Calculated properties

Q: What does r2SCAN-D4/SMD//B3LYP-D4 give for the aqueous cleavage of the Sn-O bond of Sn(OH)3-OIn(OH)2(H2O) (a cluster model of an oxide of In, Ga, Zn or Sn, such as IGZO or ITO) by H2O2 (keeping its O-O bond) (3 further explicit waters, etchant at 1 mol/L, a path on which the metal first binds the new group) (remark: this method missed its lab check; the metal has fewer neighbors than in many solids, so may react far more easily than its film; the metal may hold too few waters; ωB97M-V's barriers on metals are below measured ones; forms with a further bridge, which can be much lower, were left out)?
A: The Gibbs energy barrier at 25 °C (largest rise from the reactants or any minimum reached first) is 43.2 kJ/mol and the log10 of the Eyring rate per bond in s⁻¹ (25 °C, 1 mol/L of etchant) is 5.2.

Q: What does r2SCAN-D4//ωB97X-D3(BJ) give for gaseous FeO(OH) (name: hydroxooxoiron) (remark: not checked against measurements)?
A: The anion vertical detachment energy is 2.08 eV.

Q: What does r2SCAN+rVV10 give for 4L-MoS₂ with stacking order AbA-BaB-AcA-CaC (site order: bottom to top, uppercase = anion)?
A: The spacing between the facing atomic planes of layers 1 and 2 (from the bottom) is 3.117 Å, the spacing between the facing atomic planes of layers 2 and 3 (from the bottom) is 3.090 Å and the spacing between the facing atomic planes of layers 3 and 4 (from the bottom) is 3.116 Å.

Task: estimate the HSE06 on r2SCAN geometries result for an O atom (bonded to 2 Ga and 1 Zn; 3.62 Å from the defect) at an O vacancy holding one H (charge +1; as H on metal; the missing O was bonded to 1 Ga and 2 Zn; nearest metals Ga at 1.9 Å, Zn at 2.1 Å, Zn at 2.2 Å, Zn at 3.0 Å and Ga at 3.0 Å) in amorphous InGaZnO4 of low density (5.24 g/cm³) (remark: such values missed their lab check; a learned potential made the glass; includes a lasting rearrangement of the glass).
Answer: quadrupole coupling C_Q of ¹⁷O -4.35 MHz

Task: estimate the B2GP-PLYP-D3(BJ)//ωB97X-D3(BJ) result for the gas-phase dissociative electron attachment e⁻ + InMe2(PH3) → InMe(PH3) + CH3⁻ (remark: not checked against measurements).
Answer: thermochemical threshold energy at 0 K 1.13 eV

Task: estimate the PBEsol result for the band of the bend of NH bonded to two Si (the lower in wavenumber of 2 such; one mode per cell) at the reacting site before the step N-H* + SiMe2(NMe2)2 → N-SiMe2(NMe2)* + HNMe2 on (0001)-oriented β-Si₃N₄ with 6.0 NH₂ and 6.0 NH surface species per nm² (cell area 1.5 nm²) (remark: not checked against measurements; less sure, as it couples to atoms that were held; rough, from few k-points).
Answer: infrared intensity (per cell, summed over both in-plane directions) 32 km/mol

Q: What does optB88-vdW//rev-vdW-DF2 give for splitting of CHCHCHCHCHC* into CHCHCHC* and C₂H₂* on Al-terminated γ-TiAl(110) (remark: not checked against measurements)?
A: The reaction energy (each species adsorbed separately) is -0.64 eV.

Task: estimate the transition-state theory on rev-vdW-DF2//r2SCAN+rVV10 result for the reaction Ru(EtCp)* + H2 → RuH(EtCp)* + H* (with that H on an atom that held the fragment) on OH-terminated a-Al₂O₃ (7.2 groups/nm²) following O–H* + Ru(C5H4C2H5)2(g) → O–Ru(C5H4C2H5)* + C5H5C2H5(g) (surface cell area 1.11 nm², p = 10 Pa) (remark: not checked against measurements; one patch of a glass that a learned potential made; the slab has a lower form).
Answer: log10 of the reverse rate constant in s⁻¹ (250 °C) 10.1

Task: estimate the harmonic transition-state theory on r2SCAN+rVV10//rev-vdW-DF2 result for the reaction Ir(CH2CHCH2)(CO)3* → Ir(CH2CHCH)(CO)3* + H* on Al/Ir-terminated IrAl(110) (remark: the same calculation in rev-vdW-DF2 missed its lab check on barriers).
Answer: log10 of the forward rate constant in s⁻¹ (200 °C) 7.8, log10 of the forward rate constant in s⁻¹ (300 °C) 8.8, log10 of the forward rate constant in s⁻¹ (400 °C) 9.5, log10 of the backward rate constant in s⁻¹ (300 °C, per site at unit coverages) 7.1 and log10 of the reaction probability per collision from the gas (300 °C) 0.0

Task: estimate the DD-r2SCAN result for the carbon–copper complex (C_Si–Cuᵢ) in alpha-quartz O₂Si in P3₂21 (lowest formation energy configuration for each q) (remark: not checked against measurements).
Answer: relaxation volume (charge 0) 28.1 Å³

Q: What does r2SCAN+rVV10//rev-vdW-DF2 give for the reaction TiCl4* + Si* → TiCl3* + SiCl* on Si/Ti-terminated C54-TiSi2(131) (axes a < b < c) (remark: the same calculation in rev-vdW-DF2 missed its lab check; the barrier may be too low, as DFT didn't follow the whole path)?
A: The activation barrier from the separately adsorbed reactants is 1.03 eV.

Task: estimate the r2SCAN + T-matrix and Boltzmann transport result for a lithium interstitial (Liᵢ) in ZB InP (defect charge +1, conc. 1E20 cm-3, temp. 300 K, relaxation-time approx., w/o free-carrier scattering) (remark: this method missed its lab check on dopants that give free carriers; the defect's scattering is probably a little low).
Answer: phonon frequency (below which 50% of the heat is carried) 1.3 THz and phonon mean free path (below which 50% of the heat is carried) 660 nm

Task: estimate the LAK result for MgCu2-type Ni₂Y (at the r2SCAN equilibrium geometry).
Answer: ballistic conductance per area (across the (001) plane) 0.327 ×10¹⁵ S/m², ballistic conductance per area (across the (110) plane) 0.340 ×10¹⁵ S/m² and ballistic conductance per area (across the (111) plane) 0.346 ×10¹⁵ S/m²

Task: estimate the PBEsol ΔSCF on r2SCAN geometries result for the boron–oxygen complex (BC–OC) in 4H-CSi (4H polytype, charge +1, on the C site with 4 Si at 1.89 Å and the C site with 4 Si at 1.88 to 1.90 Å, atom: Si with 2 C at 1.83 to 1.84 Å, 1 B at 1.85 Å and 1 O at 2.33 Å, 1.8 Å from the defect) (remark: such values missed their lab check; the frozen core may make Si's shifts 10 to 20% too large).
Answer: core-level Si 2p binding-energy shift (relative to the same site in the perfect crystal) 0.32 eV and core-level Si 2p binding-energy shift (relative to the mean over Si's sites in the perfect crystal) 0.34 eV

Task: estimate the transition-state theory on r2SCAN+rVV10 result for one HF molecule in OSG (SiCOH) with one methyl group per Si atom (modeled as Si₂₂C₂₂O₃₃H₆₆) (at one supercell's bottleneck, with a closest H–O contact of 1.57 Å and its centre 0.51 Å from the nearest atom of the empty host) (remark: not checked against measurements; the glass is a bond-switching model; a lower path may be missing; uncertain by an order of magnitude or more; a real film may be far more permeable).
Answer: log10 of the permeability in mol/(m s Pa) (that cell's, dilute gas, 200 °C) -13.3 and log10 of the permeability in mol/(m s Pa) (that cell's, dilute gas, 400 °C) -13.6

Task: estimate the HSE06 ΔSCF on r2SCAN+rVV10 geometries result for a C atom (bonded to H and 2 C, and to Al of the surface; one of 2 alike) of intact adsorbed RuCp2 on bare (101̄0) face of AlN (surface coverage 1.08 nm⁻²) (remark: not checked against measurements; partly dissociated, with a bond stretched by over 18%).
Answer: core-level C 1s binding-energy shift (relative to C bonded to H, 2 C and Ru in gaseous RuCp2) -0.70 eV

Task: estimate the CCSD(T)//ωB97X-D3(BJ) result for gaseous OsOCl2 (name: dichlorooxoosmium) (remark: not checked against measurements).
Answer: vertical ionization energy 9.25 eV, adiabatic ionization energy 9.19 eV, vertical electron affinity 1.97 eV, adiabatic electron affinity 2.36 eV and anion vertical detachment energy 2.52 eV

Task: estimate the ωB97X-D3(BJ) result for the gas-phase reaction SiCl(CH3)3 + SiH3OH → Si(CH3)3(OSiH3) + HCl (second reactant: a molecular model of a lone silanol, in its smallest model; surface modeled: silica).
Answer: reaction entropy at 298 K and 1 bar -4.1 J/(mol K) and zero-point contribution to the reaction enthalpy -8.4 kJ/mol

Q: What does rev-vdW-DF2//r2SCAN+rVV10 give for the reaction Mo(CO)5* + H2 → Mo(CO)4(H2)* + CO on amorphous Ta2O5 with 4.7 OH per nm², carrying the product of Mo(CO)6 → Mo(CO)5* + CO (1.27 nm² cell) (remark: not checked against measurements; one patch of a glass that a learned potential made; the reference surface relaxed to a lower form; the slab has a lower form)?
A: The reaction energy (from the separated reactants to the adsorbed products) is 0.69 eV, the reaction energy (from the separated reactants to the separated products) is 0.88 eV and the desorption energy of the gaseous product is 0.19 eV.

Q: What does r2SCAN + Boltzmann transport with a constant mean free path give for orthorhombic CaCd₂Pd in Pnma (at the r2SCAN equilibrium geometry, lattice constants ordered c < a < b) (remark: not checked against measurements)?
A: The transverse orbital magnetoresistance Δρ/ρ (averaged over three axes, with field times mean free path at 100 T nm) is 4.5 %, the transverse orbital magnetoresistance Δρ/ρ (averaged over three axes, with field times mean free path at 1000 T nm) is 87 %, the longitudinal orbital magnetoresistance Δρ/ρ (averaged over three axes, with field times mean free path at 100 T nm) is 2.1 % and the longitudinal orbital magnetoresistance Δρ/ρ (averaged over three axes, with field times mean free path at 1000 T nm) is 35 %.

Q: What does r2SCAN+rVV10 give for the reaction SiH2* → SiH* + H* (decomposition of an adsorbed fragment; the group's H moves to a surface Si atom that is bonded to its site) bridging neighbouring atoms of two dimers in one row (Si and Si) on otherwise clean Si(001) surface in its 2×1 reconstruction under −1.5% in-plane strain (2.29 nm² surface cell) (remark: a state with two lone dangling bonds may have a lower, spin-polarized form; its electronic state is in doubt)?
A: The zero-point correction to the reaction energy is -0.03 eV.

Q: What does r2SCAN-D4//ωB97X-D3(BJ) give for the gas-phase dissociation AlH(nBu) → Al(nBu) + H (remark: not checked against measurements)?
A: The bond dissociation energy at 0 K is 2.29 eV.

Q: What does ωB97M-V/SMD//B3LYP-D4 give for the aqueous reaction SiF2(NH2)(N(SiH3)2) + H3PO4 → SiF2(NH2)(OP(O)(OH)2) + SiH3(NHSiH3) (1 M undissociated species in pure water, implicit solvent only) (remark: checked against only a few measurements)?
A: The Gibbs energy of reaction at 25 °C is -27.3 kJ/mol and the electronic energy of reaction is -20.5 kJ/mol.

Task: estimate the PBE0-D3(BJ)//ωB97X-D3(BJ) result for the gas-phase dissociation MoCp(NO) → MoCp + NO (remark: not checked against measurements; a ground state's spin is unsure).
Answer: bond dissociation energy at 0 K 3.50 eV

Q: What does LAK on r2SCAN geometries give for an O atom (bonded to 1 In and 2 Ga; 2.74 Å from the defect) (the lower in coupling of 2 such) at an O vacancy (charge 0; the missing O was bonded to 1 In and 2 Ga; nearest metals Ga at 1.5 Å, Ga at 1.6 Å, In at 2.3 Å, In at 3.5 Å and Ga at 3.6 Å) in amorphous In-Ga oxide (In:Ga = 1:1) (remark: such values missed their lab check; a learned potential made the glass; includes a lasting rearrangement of the glass)?
A: The quadrupole coupling C_Q of ¹⁷O is 3.82 MHz.

Q: What does transition-state theory on rev-vdW-DF2//r2SCAN+rVV10 (no better than guessing on published processes) give for the initial uptake of bis(cyclopentadienyl)cobalt with no inhibitor on bare Cu(111) vs. a-Al₂O₃ (7.2 OH/nm²) (at 10 Pa precursor) (remark: this method missed its lab check on sticking probabilities; first steps on ideal surfaces, not a film's selectivity; one patch of a glass that a learned potential made; the slab has a lower form; this approach missed its lab check on selectivity; uptake on Cu(111) may be too high)?
A: The log10 of the uptake rate on Cu(111) over that on Al2O3 (150 °C) is 12.6, the log10 of the uptake rate on Cu(111) over that on Al2O3 (250 °C) is 9.2 and the log10 of the uptake rate on Cu(111) over that on Al2O3 (350 °C) is 6.9.

Q: What does PBE0-D3(BJ)//ωB97X-D3(BJ) give for dissociative electron attachment to gas-phase Si(CF₃) giving CF₃⁻ and Si (remark: not checked against measurements)?
A: The thermochemical threshold energy at 0 K is 1.22 eV.

Task: estimate the HSE06 result for the magnesium–vacancy complex (MgZn–VZn) in B4 OZn (charge -1, spin 1/2, about Cs symmetry, nucleus: O with 3 Zn at 2.00 to 2.01 Å, with the most spin).
Answer: principal ¹⁷O hyperfine value (smallest in size) 69.4 MHz, principal ¹⁷O hyperfine value (middle in size) 69.5 MHz, principal ¹⁷O hyperfine value (largest in size) -306 MHz and core-polarization part of the isotropic ¹⁷O hyperfine coupling 108 MHz

Task: estimate the r2SCAN+rVV10 result for the reaction CoCp2 → C10H9Co* + H* (by C-H scission; CoCp2 = bis(cyclopentadienyl)cobalt) at a full inhibitor layer of aniline (bound by aniline → C6H6N* + ½ H2; 2.0 per nm²) on bare Co(0001) (1.47 nm² cell) (remark: an unconfirmed saddle; the inhibitors move aside, over an unknown barrier).
Answer: reacting C-H distance at the transition state 1.58 Å, reacting H-Co distance at the transition state 1.54 Å and reacting C-Co distance at the transition state 1.94 Å

Task: estimate the LC-ωPBE-D3(BJ)/SMD//B3LYP-D4 result for Si-H bond oxidation by aqueous HO₂⁻ (SiGe cluster model Si(GeH₃)₂(SiH₃)-H) (3 more waters included explicitly, 1 mol dm⁻³ etchant, oxidation proceeds stepwise) (remark: this method missed its lab check).
Answer: Gibbs energy barrier at 25 °C (largest rise from the reactants or any minimum reached first) 122.6 kJ/mol and log10 of the Eyring rate per bond in s⁻¹ (25 °C, 1 mol/L of etchant) -8.7

Task: estimate the r2SCAN+rVV10 result for the ligand transfer Cl* + H(Me2amd) → Me2amd* + HCl (Me2amd = N,N'-dimethylacetamidinate), which hands Me2amd to a top Cu atom (originally bonded to 4 Cl) on CuCl2(001) (1.67 nm² cell) (remark: not checked against measurements; a lower magnetic state may exist; its electronic state is in doubt).
Answer: adsorption energy before reaction (negative if bound) -0.67 eV

Q: What does PBEsol give for cubic NNb in Fm3̄m ((110)[11̄0] shear loading, all other σij = 0) (remark: in r2SCAN the structure is unstable, or nearly so, even before it's strained)?
A: The true shear stress (at 1.4% shear strain) is 4.15 GPa, the true shear stress (at 3.5% shear strain) is 9.68 GPa, the true shear stress (at 7% shear strain) is 17.8 GPa, the true shear stress (at 10.5% shear strain) is 23.7 GPa, the true shear stress (at 14% shear strain) is 26.6 GPa and the true shear stress (at 17.5% shear strain) is 27.5 GPa.